Compound & Space group & Theory & Remark & Highest-frequency Γ mode without LO–TO splitting [cm-1] \\
\hline
IrNiSi$_{2}$ & P4mm & DFT (LDA) & without LO-TO splitting & 412 \\